At the rVV10 level, Ta3CSe3 (R-3) shows a heat of formation of -0.64 eV atom⁻¹.
According to MACE-MPA-0 (machine-learned potential), the (010) surface of W2Si3Ge (Amm2) (6.9 Å film) has a surface energy of 1.74 J m-2.
According to r2SCAN+D3(BJ), AlZn3Cu4Ca2 (P-4m2) has a mean density of states in a window of roughly ±0.4 eV centred on E_F of 0.411 states/eV per atom.
According to DFT-r2SCAN, the (110) surface of Nb2W6Mo3 (C2/m) (13.2 Å film) has a ⟨d_NN⟩ of 2.689 Å, a geometric slab thickness excluding atomic radii of 12.72 Å and a shortest nearest-neighbor distance of 2.618 Å.
At the DFT-r2SCAN level, Bi-site Zr (site 1 of 2) in Bi2Sr2O5 (P2_1/m) (sublattice concentration 1/8) (remark: doubtful) shows a cell spin magnetic moment of 0.334 Bohr magnetons and a highest spin moment of any atom of 0.009 Bohr magnetons.
According to optB88-vdW, the (001) surface plane of HfGe (Fm-3m) (5.4 Å thick film) has a surface energy of 1.17 J m-2.
According to AM05, Pd5Ag3 (Imm2) has a calculated band gap E_g of 0.00 eV.
At the r2SCAN+rVV10 level, Ru-site Pt (16-fold site) in Ru4Cr9 (R-3m) (sublattice concentration 1/16) shows a mean density of states in a window of roughly ±0.4 eV centred on E_F of 0.972 states/eV per atom.
At the HSE03 level, InBPSb (P3m1) shows a calculated band gap E_g of 0.67 eV.
According to SevenNet-0 (machine-learned potential), the (10-10) surface plane of Zr2Hf (P6/mmm) (12.9 Å thick film) has a surface energy of 1.46 J m-2.
According to MS0, Nb-site Ta (site 2 of 6) in WNb6CN6 (P3m1) (dopant: Ta, 5.56%) has a mean density of states in a window of roughly ±0.4 eV centred on E_F of 0.138 states/eV per atom.
At the DFT-r2SCAN level, the (0001) surface plane of NiSr8Ba6 (R-3) (13.9 Å thick film) shows a mean density of states in a window of roughly ±0.2 eV centred on E_F of 1.196 states/eV per atom.